According to PBEsol, aluminum-site silicon (SiAl) (site 2 of 3) in InAl3N2P2 [P3m1, trigonal] (on 1 of 12 sublattice sites) has a density of states within about 0.4 eV of the Fermi level of 0.176 states/eV per atom.
According to PBEsol, Au3GaAl2 [P21/m] has a density of states within about 0.4 eV of the Fermi level of 0.268 states/eV per atom.
According to r2SCAN, a neutral Zn vacancy in Co3Zn [P-6m2] (36-atom cell) has a density of states within about 0.4 eV of the Fermi level of 0.805 states/eV per atom, a spin polarisation near the Fermi level of -60.68 % and a largest spin moment on one atom of 1.939 μB.
At the SCAN level, palladium-site silver (AgPd) in Sc-Pd compound ScPd [Pm-3m, cubic] (12.5% Ag-doped) (remark: doubtful) shows a density of states within about 0.4 eV of the Fermi level of 0.587 states/eV per atom.
At the HSE06 level, Ag substituting for Ni in SrNiAl2 [R3m] (12.5% Ag) shows a density of states within about 0.4 eV of the Fermi level of 0.455 states/eV per atom.
According to SCAN, a neutral Mo vacancy in MoCr4Ir [F-43m] (24-atom cell) has a density of states within about 0.4 eV of the Fermi level of 0.961 states/eV per atom.
At the rMS-RPBEl level, O substituting for B (6-fold site) in ZrIr3B4 [P63/m] (1 in 16) shows a density of states within about 0.4 eV of the Fermi level of 0.227 states/eV per atom.
At the SCAN level, Ir3RhAl6 [P3m1] shows a density of states within about 0.4 eV of the Fermi level of 0.458 states/eV per atom.